Crystal & Case & Method & Remark & ΔE_ads relative to the clean surface (positive = weaker adsorption) [eV] \\
\hline
IrCl(CO)3 adsorbed on Ir(111) precovered with 5.8 NH per nm² & 1.03 nm² cell & optB88-vdW//rev-vdW-DF2 & the same calculation in rev-vdW-DF2 missed its lab check on clean surfaces; a bond is so stretched that an adsorbate may be little more than its pieces; the layer rearranges into a higher form than its reference, and a lower one may exist; it may split as it lands & 0.46 \\
CH3O adsorbed on Ru(0001) precovered with 1.9 chd per nm² & 1.59 nm² cell, chd: 1,3-cyclohexadiene & RPBE//rev-vdW-DF2 & the same calculation in rev-vdW-DF2 missed its lab check on clean surfaces; the clean surface's cell may differ in width & 0.25 \\